Simulation summary

Mo thermal ALD on Mo(110) with MoI4 as the precursor and H2 as the co-reactant, doses: 10 Pa for 2 s then 100 Pa for 10 s, with 5 s purges by a mean-field microkinetic model on optB88-vdW//rev-vdW-DF2 (worse than guessing on published processes) (remark: this model missed its lab check; unlimited, CVD-like growth from an endless supply of gas) → net Mo atom uptake per ALD cycle at 300 °C 1.4 atoms/nm², net Mo atom uptake per ALD cycle at 400 °C 62 atoms/nm²